DFT results

Q: What does PET-OMat-S (machine-learned potential) give for monoclinic As4BCs6Ga in C2, No. 5 (remark: doubtful: it relaxed to a cell whose proportions differ from the given one's by over 8%)?
A: The average volume per atom is 44.4 Å³ per atom.

Task: estimate the revTPSS result for rhombohedral Ir4S3Sb4Se in R3, No. 146 (remark: doubtful: it includes the strain energy of another functional's geometry).
Answer: ΔEf -0.45 eV per atom

Task: estimate the WC result for orthorhombic In4PtSr in Cmcm, No. 63.
Answer: computed bandgap energy 0.00 eV

Q: What does rev-vdW-DF2 give for rhombohedral BiSbSeTe2 in R3m, No. 160?
A: The directional harmonic mean hole mass ⟨1/mh*⟩⁻¹ is 0.135 m_0.

Task: estimate the GGA-PBEsol result for neutral antisite Se on the Te sublattice in a sheet of ordered MoSe1.5Te0.5 (36-atom simulation cell) (remark: doubtful).
Answer: IP 5.43 eV

Q: What does rSCAN give for Ag substituting for Au in cubic AuNiSb in F-43m, No. 216 (1-in-8 replacement)?
A: The DOS within ~0.4 eV of EF is 0.532 states/eV per atom.

Task: estimate the r²SCAN result for triclinic C2Ge5Si5Sn2 in P1, No. 1.
Answer: unit-cell parameter a 3.759 Å, lattice parameter b 6.591 Å and unit-cell edge length c 11.36 Å

Task: estimate the TM result for a sheet of CuBiSeTe in R-3m (1 layer) (remark: doubtful: it includes the strain energy of another functional's geometry).
Answer: ΔEf -0.15 eV per atom

Task: estimate the GGA-PBEsol result for rhombohedral NbTa6 in R-3, No. 148.
Answer: DOS within ~0.4 eV of EF 1.319 states/eV per atom

Task: estimate the r²SCAN result for a neutral Sn vacancy (next to 6 Se) in trigonal Ge2SSe2Sn in P3m1, No. 156 (pure-element reservoirs, 36-atom supercell).
Answer: formation energy E_f 0.80 eV

Q: What does HSE give for trigonal ordered K0.25Na1.75O in P3m1, No. 156?
A: The average volume per atom is 20.5 Å³ per atom.

Q: What does HSE12s give for the orthorhombic IrOTi3 (110) surface in Cmcm, No. 63 (5.7 Å thick film) (remark: doubtful: the cells may differ in a second way, such as a distortion that only some of them made, so their differences needn't come from the stated change)?
A: The work function φ is 2.85 eV.

Task: estimate the DFT-LDA result for a sheet of antimonselite (diantimony triselenide) (layer number N = 1).
Answer: CBM depth below vacuum 4.71 eV
Experiment gives Sb2Se3 (Pnma) an electron affinity of 4.15 eV.

Task: estimate the HSE result for a neutral S vacancy (site 2 of 2) in trigonal Cd6S5Se in P31m, No. 157 (36-atom simulation cell).
Answer: computed largest energy gap near the Fermi level 2.573 eV and computed electronic gap between occupied and empty levels 2.573 eV

Q: What does HSE give for the tetragonal PtRh (001) surface in P4/nmm, No. 129 (7.7 Å thick film)?
A: The work function φ is 5.51 eV.

Task: estimate the GGA-PBEsol result for Al substituting for Ge in hexagonal CoCrGe in P63/mmc, No. 194 (1-in-12 replacement).
Answer: DOS within ~0.4 eV of EF 1.084 states/eV per atom, spin polarisation of the electronic states near the Fermi level 28.39 %, total spin moment per cell 26.41 μB and largest single-site spin moment (m_max) 1.639 μB